{"compound": "monoclinic hafnium oxide", "space_group": "P2₁/c, #14", "system": "Al_Hf center, q = +1", "method": "DFT-r2SCAN", "on-site force constant of Al (softest direction) [eV/Å²]": 11.7, "on-site force constant of Al (intermediate direction) [eV/Å²]": 21.3, "on-site force constant of Al (stiffest direction) [eV/Å²]": 24.6}
{"compound": "a-Al₂O₃ with an OH site density of 7.2 sites/nm²", "system": "reaction Mo(CO)6 → Mo(CO)5* + CO at a full inhibitor layer of (dimethylamino)trimethylsilane (bound by SiMe3(NMe2) + H* → SiC3H9* + C2H7N; 2.7 per nm²), A = 1.11 nm² per cell", "method": "optB88-vdW//r²SCAN+rVV10", "remark": "not checked against measurements; one patch of a glass that a learned potential made; the separated products may be too high; the slab has a lower form", "reaction energy (from the separated reactants to the separated products) [eV]": 1.33}
{"compound": "ZrSi2", "space_group": "Cmcm", "method": "DFT-r2SCAN", "mean Bader charge of Zr [e]": 1.41, "mean Bader charge of Si [e]": -0.71}
{"compound": "HfO₂:Cd (Pca2₁, 9.38% cation-site substitution, 4.69% of O sites vacant for charge balance)", "system": "cell and ions relaxed to zero stress, single Hf₂₉Cd₃O₆₁ SQS cell", "method": "r²SCAN+rVV10", "effective coordination number of Cd": 5.6, "mean bond length of Cd [Å]": 2.269, "effective coordination number of Hf": 6.5, "mean bond length of Hf [Å]": 2.122, "effective coordination number of O": 3.4, "mean bond length of O [Å]": 2.130}
{"compound": "interstitial B at the coincidence interface of tetragonal MoSi2(110) with β-Si3N4(0001)", "system": "one impurity atom per 0.53 nm², near-coincidence match of 3:1 surface cells, in-plane rotation 29.9°, misfit accommodated by straining Si₃N₄ 3.1% and 2.8%", "method": "DFT-PBEsol", "remark": "the same calculation in r2SCAN missed its lab check; an idealized interface, with no sites tried inside the Si3N4; the fracture surfaces are metastable", "Rice-Wang change in the work of separation per solute atom (negative if embrittling) (solute on the MoSi2 fracture surface) [eV]": 1.56}
{"compound": "clean RuAl(110) slab", "system": "C atom (in C2H6Al; bonded to 3 H and Al, and to Ru of the surface) of reacted AlMe2Cl (split into C2H6Al (on Ru) and Cl (on Al and Ru)), surface concentration Γ = 1.00 nm⁻²", "method": "RPBE ΔSCF on r²SCAN+rVV10 geometries", "remark": "its lab check passed, but had no case like this; other products may be lower", "core-level C 1s binding energy (from the Fermi level, calibrated to one measured line) [eV]": 283.61}
{"compound": "indium zinc oxide (amorphous, 1 In per 1 Zn)", "system": "O atom (bonded to 2 In and 1 Zn; 2.79 Å from the defect) at an O vacancy holding one H (charge +1; as H on metal; the missing O was bonded to 4 In; nearest metals In at 2.1 Å, In at 2.1 Å, In at 2.4 Å, In at 2.5 Å and In at 3.6 Å)", "method": "DFT-r2SCAN", "remark": "not checked against measurements; a learned potential made the glass; without the cell's charged background, about 0.2 eV higher per unit of positive charge; with the core hole its sign may differ", "initial-state O 1s binding-energy shift (relative to its element's mean in the defect-free film) [eV]": -0.30, "initial-state O 1s binding-energy shift (relative to the same atom without the defect) [eV]": 0.06}
{"compound": "gaseous IrF3(OH)", "system": "name: trifluoro(hydroxo)iridium", "method": "ωB97M-V//ωB97X-D3(BJ)", "remark": "spin-contaminated", "O 2p share of the orbital emptied by vertical ionization [%]": 63, "Ir 5d share of the orbital emptied by vertical ionization [%]": 31, "F 2p share of the orbital emptied by vertical ionization [%]": 6, "root-mean-square radius of the orbital emptied by vertical ionization [Å]": 1.4}
{"compound": "In-Ga-Zn oxide (amorphous, 1:2:1 metal atomic ratio)", "system": "O atom (bonded to 1 Ga and 2 Zn; 3.72 Å from the defect) at interstitial H (charge +1; as a hydroxyl; nearest metals Zn at 2.5 Å, Zn at 2.5 Å, Zn at 2.5 Å, Ga at 3.2 Å and Ga at 3.2 Å)", "method": "LAK on r²SCAN geometries", "remark": "such values missed their lab check; a learned potential made the glass", "quadrupole coupling C_Q of ¹⁷O [MHz]": 2.94}
{"compound": "cubic ZnO (110) slab model (rock salt, Fm-3m, 5 cation layers, no substrate)", "system": "uncovered surfaces", "method": "r²SCAN on r²SCAN+rVV10 geometries", "remark": "not checked against measurements; unsure, as the film's gap is nearly or fully closed in r2SCAN+rVV10", "surface energy (mean of both faces) [J/m2]": 1.8, "energy relative to the bulk wurtzite (P63mc) phase [meV per cation]": 780.0, "magnitude of the difference between its faces' vacuum levels [eV]": 0.00}
{"compound": "amorphous In-Ga oxide (In:Ga = 3:1)", "system": "O atom (bonded to 4 In; 2.81 Å from the defect) at interstitial H (charge +1; as a hydroxyl; nearest metals In at 2.5 Å, In at 2.7 Å, In at 2.7 Å, In at 2.9 Å and In at 3.2 Å)", "method": "DFT-r2SCAN", "remark": "such values missed their lab check; a learned potential made the glass", "quadrupole coupling C_Q of ¹⁷O [MHz]": 3.93, "field-gradient asymmetry η": 0.80}
{"compound": "amorphous InGaZnO₄ generated with a cooling rate of 3 K/ps", "system": "In atom (bonded to 5 O; 3.66 Å from the defect) at interstitial H (charge +1; as a hydroxyl; nearest metals Zn at 2.3 Å, Ga at 2.4 Å, Zn at 2.4 Å, In at 2.6 Å and Zn at 2.7 Å)", "method": "DFT-r2SCAN", "remark": "such values missed their lab check, which had only other elements; a learned potential made the glass", "quadrupole coupling C_Q of ¹¹⁵In [MHz]": 303, "field-gradient asymmetry η": 0.50}
{"compound": "clean Cu(111) surface", "system": "reaction RuO4 → RuO4* (between the inhibitors) at a full inhibitor layer of butylamine (bound by BuNH2 → C4H10N* + ½ H2; 6.1 per nm²), 1.48 nm² slab cell, gas phase at 10 Pa", "method": "transition-state theory on optB88-vdW//r²SCAN+rVV10", "remark": "not checked against measurements; from a constrained structure, not a true saddle; the adsorbed precursor is ionized, so this holds only at about one per cell; the top may be a constrained point on the way into the layer; with estimated vibrations", "log10 of the rate constant of the reaction from the adsorbed state in s⁻¹ (250 °C)": -4.8}
{"compound": "the gas-phase dissociative ionization e⁻ + Co(SiCl3)(CO)3 → Co(SiCl3)(CO)2⁺ + CO + 2 e⁻", "method": "PBE0-D3(BJ)//ωB97X-D3(BJ)", "remark": "not checked against measurements; the double hybrid and the other functionals disagree", "thermochemical threshold energy at 0 K [eV]": 8.60}
{"compound": "substitutional Ni (Si site) at the (011) twin boundary of NiSi in the MnP structure", "system": "solute coverage 1.51 atoms/nm²", "method": "LAK + Landauer transport", "remark": "the same calculation in r2SCAN missed its lab check on pure metals' clean boundaries; the solute hardly binds there; the solute's site lies off the boundary plane; may not be converged", "specific resistance added to the clean boundary's [fΩ m²]": 0.25, "specific resistance [fΩ m²]": 2.14, "mean electron reflection probability [%]": 54.5, "Landauer conductance per area [×10¹⁵ S/m²]": 0.2549}
{"compound": "the gas-phase reaction HfCpCl3 + SiH3OH → Hf(OSiH3)Cl3 + CpH", "system": "second reactant: a molecular model of a lone silanol, in its smallest model; surface modeled: silica", "method": "PW6B95-D3(BJ)//ωB97X-D3(BJ)", "remark": "not checked against measurements", "reaction enthalpy at 298 K [kJ/mol]": 11.5}
{"compound": "H₃O⁺-mediated Si–N hydrolysis in the SiN_x cluster model Si(NHSiH₃)(OH)₂-NHSiH₃ in aqueous acid", "system": "1 M etchant, 3 more waters treated explicitly, associative channel", "method": "ωB97M-V/C-PCM//B3LYP-D4", "remark": "this method missed its lab check; no saddle was found, so a constrained structure stands in for it", "Gibbs energy of the fourth transition state relative to the separated reactants (Si-N breaks, 25 °C) [kJ/mol]": 8.3}
{"compound": "low-k organosilicate glass (SiCOH) with a 1:3 CH3:Si ratio (Si₃₀C₁₀O₅₅H₃₀ supercell)", "system": "one Cl2 molecule, deepest energy well in a single cell, centered 2.51 Å from the closest atom of the undisturbed matrix, with a closest contact of 2.92 Å between Cl and H", "method": "PBE0-D3(BJ) on r²SCAN+rVV10 geometries", "remark": "not checked against measurements; the glass is a bond-switching model", "solution energy (from the free gas, negative if bound) [eV]": -0.50}
{"compound": "polar orthorhombic (Pca21) Hf0.5Zr0.5O2 with Ti on 6.25% of the cation sites", "system": "(111) film at -3% biaxial strain, one quasi-random Hf15Zr15Ti2O64 cell, uniform polarization reversal with the polar and spacer layers swapping roles", "method": "DFT (LDA)", "remark": "not checked against measurements", "switching barrier [meV per formula unit]": 32.9, "energy of the reversed state relative to the start, with the dopants left in place [meV per formula unit]": -0.5, "spontaneous polarization (half the charge switched along c) [μC/cm²]": 63.7}
{"compound": "the reaction N2O* → NO* + N* on Rh(111)", "method": "RPBE//rev-vdW-DF2", "remark": "the reactant is unbound in this method, so this means little", "activation barrier from the adsorbed reactant [eV]": 0.37}
{"compound": "indium gallium oxide (amorphous, 1 In per 1 Ga)", "system": "O atom (bonded to 2 In and 2 Ga at 1.85 to 2.34 Å), non-defective cell, melt-quench realization 2", "method": "DFT-r2SCAN", "remark": "such values missed their lab check; a learned potential made the glass", "quadrupole coupling C_Q of ¹⁷O [MHz]": 4.02, "field-gradient asymmetry η": 0.57}
{"compound": "gas-phase reaction HfF3Cl → HfF3 + Cl", "method": "r²SCAN-D4//PBE0-D3(BJ)", "remark": "not checked against measurements", "bond dissociation enthalpy at 298 K [kJ/mol]": 510.6}
{"compound": "ordered Mg₀.₅Zn₀.₅Ag", "space_group": "Fm3̄m, #225", "system": "(111) single crystal, transport along [101̄], fully diffuse surface scattering (p = 0)", "method": "r²SCAN + a Boltzmann size-effect model", "remark": "not checked against measurements; its bulk resistivity comes from a calculation that missed its lab check", "square-wire resistivity at 295 K (5 nm wide) [μΩ cm]": 24.2, "square-wire resistivity at 295 K (10 nm wide) [μΩ cm]": 14.3, "square-wire resistivity at 295 K (20 nm wide) [μΩ cm]": 9.30}
{"compound": "a 3-layer stack of MoS2 in AbA BcB CbC stacking", "system": "sites lettered from the bottom, anions in capitals", "method": "optB86b-vdW", "remark": "not checked against measurements", "mean electrostatic potential at layer 2's atoms minus layer 1's (from the bottom) [mV]": -50.3, "mean electrostatic potential at layer 3's atoms minus layer 2's (from the bottom) [mV]": -9.0}
{"compound": "Ru(0001), with a quarter layer of O in hcp hollows (2×2)", "system": "tetrakis(dimethylamido)hafnium adsorbed, 1.01 nm² cell", "method": "r²SCAN+rVV10", "remark": "crowded by its periodic images", "change in the cell's dipole moment on adsorption (positive if its positive end points outward) [e Å]": 0.76, "change in work function on adsorption [eV]": -1.36, "zero-point correction to the adsorption energy [eV]": 0.16, "harmonic entropy of adsorption (250 °C, 1 bar) [J/(mol K)]": -305}
{"compound": "reaction of adsorbed RuF₅ with adsorbed H to form adsorbed RuF₄ and adsorbed HF on the (110) surface of CsCl-structured RuSi terminated by both Ru and Si", "method": "r²SCAN+rVV10//rev-vdW-DF2", "remark": "this method puts whole depositions too far uphill", "reaction energy (each species adsorbed separately) [eV]": 0.66}
{"compound": "cadmoselite (cadmium selenide)", "system": "Bᵢ center", "method": "HSE06 + a hydrogenic model with r²SCAN's band mass", "remark": "a lower state may be missing; spin-orbit coupling matters here, and is left out; this method missed its lab check", "transition level above valence band (+1/0) [eV]": 1.57, "transition level below conduction band (+1/0) [eV]": 0.02}
{"compound": "antiperovskite La₃AlC", "system": "r2SCAN-relaxed structure", "method": "PBEsol + Boltzmann transport with a constant mean free path", "remark": "the same calculation in r2SCAN missed its lab check", "ordinary weak-field Hall coefficient at 295 K (negative if electron-like) [×10⁻¹⁰ m³/C]": 1.15}
{"compound": "4H-silicon carbide", "system": "nearest-neighbor Hᵢ–Nᵢ pair, 4H structure, spin-1/2 center with net charge +1 and roughly Cs symmetry", "method": "r²SCAN on HSE06 geometries", "net spin on all the C atoms [electrons]": 0.40, "net spin on all the H atoms [electrons]": 0.01, "net spin on all the N atoms [electrons]": 0.43, "net spin on all the Si atoms [electrons]": 0.16}
{"compound": "second intermediate in the aqueous cleavage of the Si-O bond of Si(OH)3-OSi(OH)3 (a cluster model of SiO2) by HF with H3PO4", "system": "3 further explicit waters, etchant at 1 mol/L, its parts already together, associative path; at this point: adduct", "method": "B3LYP-D4/C-PCM", "Si-O distance (bond to the leaving group) [Å]": 1.882, "Si-F distance (new bond) [Å]": 1.692, "angle between the new bond and the bond to the leaving group [degrees]": 178}
{"compound": "Ti5Si3", "space_group": "P63/mcm", "method": "r²SCAN + defect scattering theory", "remark": "not checked against measurements; only the initial slope, as a whole at.% may add far less", "residual resistivity per at.% of excess Ti (dilute limit, with Ti on Si's site as the compensating defect) [μΩ cm]": 88.7, "residual resistivity per at.% of excess Si (dilute limit, with interstitial Si as the compensating defect) [μΩ cm]": 76.6}
{"compound": "glassy Al₂SiO₅", "system": "reaction Al-O + H2O → Al-OH + H-O of one molecule with one Al-O bond, at the bond with the lowest TS energy found", "method": "PBE0-D3(BJ) on r²SCAN+rVV10 geometries", "remark": "barely checked against measurements; a learned potential made the glass; probably about 0.2 eV too low, to judge by coupled cluster on molecules; the search is unsure in glasses with a metal; a higher saddle may lie on the way", "activation barrier (from the molecule's lowest state beside the bond) [eV]": 0.50}